Calculated properties

bare TiN(100), reaction MoF6 → MoF5* + F* at a full inhibitor layer of 3-hexyne (bound by hexyne → C6H9* + ½ H2; 2.8 per nm²), less one molecule per cell,, 1.78 nm² cell, gas at 10 Pa by transition-state theory on rev-vdW-DF2//r2SCAN+rVV10 (remark: not checked against measurements; an unconfirmed saddle; its electronic state is in doubt; with estimated vibrations) → activation energy for reaction out of the adsorbed state from the Arrhenius equation at 400 °C 0.52 eV, log k (base 10, k in s⁻¹) for the surface reaction from the adsorbed state at 400 °C 9.3, log10 of the reverse rate constant in s⁻¹ at 400 °C -1.7, decadic logarithm of the reaction probability per incident molecule at 400 °C 0.0
Cu2O(100) with a bridging OH density of 5.6 nm⁻², as a model of the native oxide on Cu, reaction Ru(tmm)(CO)3 → Ru(tmm)(CO)2* + CO (Ru(tmm)(CO)3 = tricarbonyl(trimethylenemethane)ruthenium) at a full inhibitor layer of butanethiol (bound by BuSH + OH* → C4H9S* + H2O; 5.6 per nm²), less one molecule per cell,, 1.43 nm² supercell, gas pressure 10 Pa by transition-state theory on r2SCAN+rVV10 (remark: not checked against measurements; from a constrained structure, not a true saddle; with estimated vibrations) → activation energy for reaction out of the adsorbed state from the Arrhenius equation at 250 °C 3.75 eV, lg(A/s⁻¹) for the forward reaction of the adsorbed reactant, T = 250 °C 12.4, log k (base 10, k in s⁻¹) for the surface reaction from the adsorbed state at 250 °C -23.8, decadic logarithm of the reaction probability per incident molecule at 250 °C -37.2
Ru(0001) (clean surface), reaction FC6H4NH2 → C6H5FN* + H* (by C-H scission), 1.01 nm² supercell, gas pressure 10 Pa by transition-state theory on r2SCAN+rVV10 (remark: this method missed its lab check on sticking probabilities) → activation energy for reaction out of the adsorbed state from the Arrhenius equation at 250 °C 0.78 eV, lg(A/s⁻¹) for the forward reaction of the adsorbed reactant, T = 250 °C 13.2, log k (base 10, k in s⁻¹) for the surface reaction from the adsorbed state at 250 °C 5.7, log10 of the reverse rate constant in s⁻¹ at 250 °C 7.3, decadic logarithm of the reaction probability per incident molecule at 250 °C 0.0
amorphous SiO2 with 4.1 OH per nm², reaction [C5H8O2]H* + RuO4 → [C5H8O2]ORuO2(OH)* at a full inhibitor layer of pivalic acid (bound by tBuCOOH + OH* → C5H9O2* + H2O; 2.8 per nm²), less one molecule per cell,, 1.45 nm² cell, gas at 10 Pa by transition-state theory on rev-vdW-DF2//r2SCAN+rVV10 (remark: not checked against measurements; one patch of a glass that a learned potential made; the slab has a lower form; with estimated vibrations) → activation energy for reaction out of the adsorbed state from the Arrhenius equation at 250 °C 1.24 eV, log k (base 10, k in s⁻¹) for the surface reaction from the adsorbed state at 250 °C 0.1, log10 of the reverse rate constant in s⁻¹ at 250 °C -5.0, decadic logarithm of the reaction probability per incident molecule at 250 °C -11.9
W(110) (clean surface), reaction [C2H3O2]* + Ru(tmm)(CO)3 → [C2H3O2]Ru(tmm)(CO)2* + CO (Ru(tmm)(CO)3 = tricarbonyl(trimethylenemethane)ruthenium) at a full inhibitor layer of acetic acid (bound by AcOH → C2H3O2* + ½ H2; 7.4 per nm²), 1.48 nm² supercell, gas pressure 10 Pa by transition-state theory on optB88-vdW//r2SCAN+rVV10 (remark: not checked against measurements; an unconfirmed saddle; with estimated vibrations) → activation energy for reaction out of the adsorbed state from the Arrhenius equation at 250 °C 1.42 eV, log k (base 10, k in s⁻¹) for the surface reaction from the adsorbed state at 250 °C -3.4, log10 of the reverse rate constant in s⁻¹ at 250 °C 6.2, decadic logarithm of the reaction probability per incident molecule at 250 °C -17.4
amorphous HfO2 with 6.7 OH/nm², reaction O-H* + HfCp(NMe2)3 → O-Hf(C5H5)(NMe2)2* + HNMe2 (HfCp(NMe2)3 = (cyclopentadienyl)tris(dimethylamido)hafnium) at a full inhibitor layer of acetylacetone (enol) (bound by Hacac + OH* → C5H7O2* + H2O; 3.3 per nm²), less one molecule per cell,, 1.19 nm² supercell, gas pressure 10 Pa by transition-state theory on HSE06-D3(BJ)//r2SCAN+rVV10 (remark: not checked against measurements; a surface atom is drawn up, over an unknown barrier; an unconfirmed saddle; one patch of a glass that a learned potential made; with estimated vibrations) → activation energy for reaction out of the adsorbed state from the Arrhenius equation at 250 °C 1.54 eV, log k (base 10, k in s⁻¹) for the surface reaction from the adsorbed state at 250 °C -4.3, log10 of the reverse rate constant in s⁻¹ at 250 °C 11.1, decadic logarithm of the reaction probability per incident molecule at 250 °C -16.8
amorphous Si3N4 at coverages of 4.3 NH2/nm² and 4.3 NH/nm² after conversion of one N-H* site to N-WF5* by WF6 with release of HF, reaction WF5* + H2 → WHF4* + HF, 1.16 nm² supercell, gas pressure 10 Pa by transition-state theory on r2SCAN+rVV10 (remark: not checked against measurements; its edge-sharing tetrahedra may be unusually reactive; one patch of a glass that a learned potential made; the precursor's own reaction is doubtful; the products lie above the transition state; the slab has a lower form) → activation energy for reaction out of the adsorbed state from the Arrhenius equation at 250 °C 0.88 eV, lg(A/s⁻¹) for the forward reaction of the adsorbed reactant, T = 250 °C 9.9, log k (base 10, k in s⁻¹) for the surface reaction from the adsorbed state at 250 °C 1.4, decadic logarithm of the reaction probability per incident molecule at 250 °C -15.6
Cu(111) (clean surface), reaction CoCp2 → C10H9Co* + H* (by C-H scission; CoCp2 = bis(cyclopentadienyl)cobalt) at a full inhibitor layer of butanethiol (bound by BuSH → C4H9S* + ½ H2; 6.1 per nm²), less one molecule per cell,, 1.48 nm² supercell, gas pressure 10 Pa by transition-state theory on r2SCAN+rVV10 (remark: not checked against measurements; with estimated vibrations) → activation energy for reaction out of the adsorbed state from the Arrhenius equation at 250 °C 2.04 eV, lg(A/s⁻¹) for the forward reaction of the adsorbed reactant, T = 250 °C 11.2, log k (base 10, k in s⁻¹) for the surface reaction from the adsorbed state at 250 °C -8.4, log10 of the reverse rate constant in s⁻¹ at 250 °C 7.3, decadic logarithm of the reaction probability per incident molecule at 250 °C -20.1
amorphous TiO2 with 4.1 OH per nm², reaction O-H* + HfCl4 → O-HfCl3* + HCl at a full inhibitor layer of pyridine (bound by pyridine + H* → C5H6N*; 1.4 per nm²), 1.46 nm² cell, gas at 10 Pa by transition-state theory on rev-vdW-DF2//r2SCAN+rVV10 (remark: not checked against measurements; from a constrained structure, not a true saddle; includes a rearrangement of the surface; one patch of a glass that a learned potential made; the reference layer relaxed to a lower form; with estimated vibrations) → activation energy for reaction out of the adsorbed state from the Arrhenius equation at 250 °C 0.30 eV, log k (base 10, k in s⁻¹) for the surface reaction from the adsorbed state at 250 °C 10.2, decadic logarithm of the reaction probability per incident molecule at 250 °C 0.0
amorphous Al2O3 with 7.2 OH/nm², reaction [C6H5O]* + MoO2Cl2 → Cl* + [C6H5O]MoO2Cl at a full inhibitor layer of phenol (bound by phenol + OH* → C6H5O* + H2O; 3.6 per nm²), 1.11 nm² supercell, gas pressure 10 Pa by transition-state theory on optB88-vdW//r2SCAN+rVV10 (remark: not checked against measurements; from a constrained structure, not a true saddle; one patch of a glass that a learned potential made; the products lie above the transition state; the slab has a lower form; with estimated vibrations) → activation energy for reaction out of the adsorbed state from the Arrhenius equation at 400 °C 0.67 eV, log k (base 10, k in s⁻¹) for the surface reaction from the adsorbed state at 400 °C 6.4, decadic logarithm of the reaction probability per incident molecule at 400 °C -6.0
OH/4H-SiC(0001) (one OH on every first-layer Si), reaction OH* + BuSH → SBu* + H2O (BuSH = butanethiol), 0.98 nm² supercell, gas pressure 10 Pa by transition-state theory on optB88-vdW//r2SCAN+rVV10 (remark: r2SCAN+rVV10 missed its lab check on sticking probabilities; a higher saddle may lie on the way; on the hexagonally stacked one of this polytype's two terraces) → activation energy for reaction out of the adsorbed state from the Arrhenius equation at 250 °C 3.29 eV, log k (base 10, k in s⁻¹) for the surface reaction from the adsorbed state at 250 °C -21.2, log10 of the reverse rate constant in s⁻¹ at 250 °C -10.0, decadic logarithm of the reaction probability per incident molecule at 250 °C -33.3